We ran DFT (PBE) on Lu4Se3S (Pm-3m) and found that its formation energy from the elements is -1.58 eV per atom. When the (100) facet of orthorhombic PdNiSi<sub>2</sub> (palladium nickel silicide) (#31) (6.8 Å thick) is calculated with DFT (r2SCAN), the vacuum work function is 4.68 eV.